Calculated properties

β-trisilicon tetranitride, osmium incorporated on the silicon sublattice, charge +1, spin 1/2, about Cs symmetry, nucleus: Si with 4 N at 1.73 to 1.75 Å, 3.26 Å from the atom with the most spin, mean of 2 alike by r2SCAN on HSE06 geometries (remark: the isotropic part lacks core polarization) -> isotropic hyperfine interaction with the ²⁹Si nucleus -25.0 MHz, ²⁹Si dipolar hyperfine coupling T (A∥ = a_iso + 2T) -2.15 MHz
rutile SnO2 [P42/mnm], Cd on Sn's site, net spin 3 μB at charge +1 and 2 μB at charge 0, in a metastable form at charge 0 by DD-r2SCAN -> (1+/0) charge transition level above the VBM 0.95 eV, (1+/0) charge transition level below the CBM 3.04 eV
(011)-twinned MnP-type NiSi with Si replaced by Ti at the twin boundary, 3.01 solute atoms per nm² by LAK + Landauer transport (remark: the same calculation in r2SCAN missed its lab check on pure metals' clean boundaries; the solute hardly binds there; the solute's site lies off the boundary plane; the solute changed the boundary's structure; may not be converged) -> impurity-induced excess boundary resistance (resistance × area) 0.77 fΩ m², RA product 2.66 fΩ m², average reflection probability R 59.8 %, Landauer–Büttiker conductance per unit area 0.2250 ×10¹⁵ S/m²
monoclinic ZrO2 [P21/c], F on O's site next to F on O's site, charge +1, spin 1/2, on the O site with 3 Zr at a mean 2.09 Å and the O site with 3 Zr at a mean 2.09 Å, about C1 symmetry, nucleus: Zr with 7 O at 2.07 to 2.30 Å, 3.33 Å from the atom with the most spin by PBEsol on HSE06 geometries (remark: hardly checked against measurements for such a metal; the orbital term is left out, and may be large; the isotropic part lacks core polarization) -> anisotropic component (A∥ − A_iso)/2 of the ⁹¹Zr hyperfine tensor -1.81 MHz
reconstructed F-terminated a-Al₂O₃ surface, one impact of a neutral 50 eV Ar atom, incident along the normal, aimed at a point 0.1 Å from the highest atom, which is F, on a line that passes 0.07 Å from F 1.3 Å above the top and 0.98 Å from Al at the top, slab at 0 K, at the moment of the greatest force on the projectile by PBEsol on r2SCAN geometries (remark: not checked against measurements; one trajectory, not a mean; a learned potential made the glass) -> P.E. w.r.t. the resting slab and a non-interacting projectile 18.49 eV
wurtzite aluminium nitride, magnesium incorporated on the aluminum sublattice complexed with carbon incorporated on the nitrogen sublattice, charge 0, spin 1, about Cs symmetry by r2SCAN on HSE06 geometries (remark: the ground state is unsure) -> total spin population on the Al atoms 0.13 electrons, total spin population on the C atoms 1.27 electrons, total spin population on the Mg atoms 0.06 electrons, total spin population on the N atoms 0.54 electrons
amorphous Ga-Zn-O with Ga:Zn = 1:5, Zn atom (bonded to 4 O at 1.87 to 2.17 Å), defect-free, quenched sample 6 by DFT-r2SCAN (remark: such values missed their lab check; a learned potential made the glass) -> C_Q(⁶⁷Zn) 35.4 MHz, asymmetry ηQ of the quadrupole coupling tensor 0.69
rutile GeO₂ (P42/mnm) doped with Sb on 4.17% of the Ge sites (1.5×10²¹ cm⁻³), periodic array of neutral dopants, at the undoped r2SCAN lattice, no spin-orbit coupling by LAK on r2SCAN geometries (remark: the same calculation in HSE06 missed its lab check) -> Burstein–Moss shift ΔEBM (undoped host, rigid bands, same electron concentration) 1.502 eV, rigid-band conductivity effective mass of the pure host at the same free-electron density 0.490 m₀, unscreened plasma energy of the undoped host in the rigid-band approximation at the same electron concentration 2.05 eV
amorphous In-Ga-Zn oxide (In:Ga:Zn = 2:3:1), O atom (neighbours Ga at 1.83 Å (which has 4 O), Ga at 1.85 Å (4 O), In at 2.27 Å (6 O); H at 2.21 Å; 2.22 Å from the defect) at interstitial H (charge -1; as H on metal; nearest metals Ga at 1.5 Å, Ga at 2.5 Å, Ga at 2.7 Å, In at 2.9 Å and In at 3.2 Å) by DFT-r2SCAN (remark: not checked against measurements; a learned potential made the glass; usually not the lowest form at this charge; without the cell's charged background, about 0.2 eV higher per unit of positive charge; with the core hole its sign may differ) -> initial-state oxygen 1s core-electron binding energy minus its mean value in the film without defects -0.13 eV, ΔEB(O 1s, initial state) with respect to the same site in the defect-free cell -0.33 eV
indium cluster (n = 5) on a bare GaAs(110) substrate, unreacted with the surface by DFT-PBEsol (remark: the same calculation in r2SCAN+rVV10 missed its lab check; a larger cell may hold a lower, longer shape; the program warned about an electronic state; the flat form isn't level) -> ΔE(upright or heaped − flat-lying) -0.23 eV
In(NH₂)₂(NH₃)-NHIn(NH₂)₂(NH₃) + H₂O₂(aq) In-N bond-cleavage step without O-O scission, on a cluster model of InN, 3 further explicit waters, etchant at 1 mol/L, a path on which the metal first binds the new group by LC-ωPBE-D3(BJ)/SMD//B3LYP-D4 (remark: this method missed its lab check; the change with temperature is unreliable; the metal has fewer neighbors than in many solids, so may react far more easily than its film; the metal may hold too few waters; ωB97M-V's barriers on metals are below measured ones; forms with a further bridge, which can be much lower, were left out) -> log10 of the pseudo-first-order Eyring rate constant per bond in s⁻¹ at 80 °C and 1 mol/L etchant 6.0
zinc blende ZnTe, copper incorporated on the zinc sublattice, in its lowest form at each charge by DFT-r2SCAN (remark: not checked against measurements) -> elastic dipole P at charge -1, Fermi level at the valence band maximum, with Pij = P δij (positive for expansion of the host) -2.8 eV
m-hafnium(IV) oxide, copper interstitial complexed with lutetium incorporated on the hafnium sublattice, charge -1, spin 1/2, about C1 symmetry, nucleus: Lu with 7 O at 2.20 to 2.31 Å and 1 Cu at 2.64 Å, part of the defect, 2.64 Å from the atom with the most spin by DFT-HSE06 (remark: this charge is never the stable one; the isotropic part lacks core polarization) -> A_iso(¹⁷⁵Lu) -2.17 MHz, anisotropic ¹⁷⁵Lu hyperfine constant b (A∥ = a + 2b) -0.29 MHz
(CH₃)₃CNH₂ adsorbed on Ru(0001) with a precoverage of 2.9 CH₂CHCH₂ nm⁻², 1.02 nm² cell by rev-vdW-DF2 (remark: this method missed its lab check on clean surfaces) -> adsorption energy, with more negative values meaning stronger binding -0.97 eV, change in adsorption energy relative to the clean surface (positive = weaker binding) 0.46 eV
otherwise hydrogen-terminated 4H-SiC(112̄0) surface, reaction AlCl3(g) → AlCl2* + Cl* (dissociative adsorption; AlCl2 goes to the C atom and Cl to the Si atom) at two bonded surface atoms (bare Si and bare C), 1.07 nm² cell by HSE06-D3(BJ)//r2SCAN+rVV10 (remark: its k-points omit Γ, so the gap may be too wide; the saddle covers only a later part of the step) -> computed thin-slab band gap including surface states at the transition state 4.43 eV
cleavage of the Ge-Ge linkage in the Ge cluster model Ge(GeH₃)₂(OH)-GeH₃ by aqueous HF together with H₃O⁺, 3 further explicit waters, etchant at 1 mol/L, its parts already together, associative path by ωB97M-V/C-PCM//B3LYP-D4 (remark: this method missed its lab check; ωB97M-V's barriers for Ge and SiGe are far above those from measured etch rates) -> Gibbs energy of activation at 25 °C taken as the largest increase from the reactants or any preceding minimum 169.9 kJ mol⁻¹, base-10 logarithm of the per-bond Eyring rate in s⁻¹ at 25 °C and a pre-associated etchant concentration of 1 mol L⁻¹ -17.0
amorphous In-Zn-O with In:Zn = 1:5, O atom (bonded to 1 In and 3 Zn; 2.98 Å from the defect) at an O vacancy holding two H (charge +2; as one H on metal and a hydroxyl; the missing O was bonded to 2 In and 2 Zn; nearest metals Zn at 1.9 Å, Zn at 1.9 Å, In at 2.6 Å, In at 2.9 Å and Zn at 3.3 Å) by DFT-r2SCAN (remark: not checked against measurements; a learned potential made the glass; without the cell's charged background, about 0.2 eV higher per unit of positive charge; with the core hole its sign may differ) -> initial-state oxygen 1s core-electron binding energy minus its mean value in the film without defects 0.50 eV, ΔEB(O 1s, initial state) with respect to the same site in the defect-free cell 0.23 eV
cleavage of the Si-N bond in Si(NH₂)₂(OH)-NH₂ (Si3N4 cluster model) by aqueous HF in the presence of HCl, 3 further explicit waters, etchant at 1 mol/L, its parts already together, associative path by LC-ωPBE-D3(BJ)/SMD//B3LYP-D4 (remark: this method missed its lab check) -> relative free energy ΔG of the adduct INT3 at 25 °C with the separated reactants as reference -101.9 kJ mol⁻¹, Gibbs free energy of TS4 (Si–F bond formation) relative to the separated reactants at 25 °C -77.2 kJ mol⁻¹, ΔG(INT4) vs. separated reactants (adduct, 25 °C) -171.2 kJ mol⁻¹, G_rel of the 5th TS (Si-N bond scission, T = 25 °C, referenced to separated reactants) -125.5 kJ mol⁻¹, Gibbs energy ΔG of the post-reactive complex relative to the reactants at infinite separation (25 °C) -168.6 kJ mol⁻¹
gas-phase dissociative ionization e⁻ + LaH(NEtMe)2 → LaH(NEtMe)⁺ (rearranged) + NEtMe + 2 e⁻ by PBE0-D3(BJ)//ωB97X-D3(BJ) (remark: not checked against measurements) -> thermodynamic threshold (T = 0 K) 8.37 eV
organosilicate glass (SiCOH) with CH3/Si = 1 (Si₂₂C₂₂O₃₃H₆₆ model), reaction Si-CH3 + HBr → Si-Br + CH4 of one molecule with one Si-CH3 bond, at one 1.85 Å bond picked for a low transition state, with the attacked Si bonded to 2 O and 2 C, and the leaving C to 3 H and 1 Si at angles of 111°, 111° and 113° to the bond by r2SCAN+rVV10 (remark: this method missed its lab check on reaction energies; the glass is a bond-switching model) -> ΔGr (byproduct removed to the gas phase, T = 25 °C, pi = 1 bar for every gas) -1.02 eV, ΔGr (byproduct removed to the gas phase, T = 400 °C, pi = 1 bar for every gas) -0.98 eV, ΔGr (byproduct removed to the gas phase, T = 900 °C, pi = 1 bar for every gas) -0.90 eV
antipolar o-ZrO₂ (Pbca) with 3.12% Zn cation substitution compensated by 1.56% vacancies on the O sublattice, clamped to the polar phase's (111) plane at 0% biaxial strain, in its own lowest orientation, one quasi-random Zr31ZnO63 cell by r2SCAN+rVV10 (remark: not checked against measurements) -> total energy difference with respect to the Pca2_1 ferroelectric film -7.8 meV per formula unit
amorphous Si₂N₂O with surface concentrations [NH₂] = 1.7 nm⁻², [OH] = 3.4 nm⁻² and [NH] = 3.4 nm⁻², etch step (*NH)2(*O)Si(OH) + H2O(g) → (*NH)2Si(OH)2 + *OH (H2O breaking the Si-O back bond), at the Si that starts bonded to O at 1.62, O at 1.66, N at 1.70 and N at 1.73 Å, whose 1.66 Å bond breaks, 1.18 nm² cell by RPBE//r2SCAN+rVV10 (remark: r2SCAN+rVV10 missed its lab check on barriers; a lower path may exist; its edge-sharing tetrahedra may be unusually reactive; one patch of a glass that a learned potential made; one site of one small amorphous model; the surface is metastable, as it has a lower form) -> energy barrier from the adsorbed reactants to the transition state 2.21 eV, TS energy relative to isolated reactants 1.94 eV, reverse barrier 2.09 eV
gaseous SnMe3(NH2), name: amidotrimethyltin by G0W0@ωB97X-D3(BJ)//ωB97X-D3(BJ) (remark: not checked against measurements) -> IE of occupied level 8, numbered from the top with degenerate levels merged 21.9 eV, IE of occupied level 9, numbered from the top with degenerate levels merged 22.4 eV, IE of occupied level 10, numbered from the top with degenerate levels merged 25.7 eV
ordered Hf₀.₅Zr₀.₅O₂ [Pc], tungsten incorporated on the hafnium sublattice complexed with aluminum incorporated on the hafnium sublattice, polar orthorhombic phase, Hf and Zr in alternate (001) planes, charge -2, spin 3/2, about C1 symmetry, nucleus: O with 2 Zr at 2.01 to 2.14 Å and 1 W at 2.07 Å, 2.07 Å from the atom with the most spin by DFT-HSE06 (remark: the sign means little, as η is near 1) -> ¹⁷O quadrupole coupling constant -2.09 MHz, asymmetry of the EFG tensor 0.93